Computed values

Mo$_{5}$W in C2/m, same cell size and shape as Mn$_{5}$W | r2SCAN | density of states within about 0.2 eV of the Fermi level: 0.565 states/eV per atom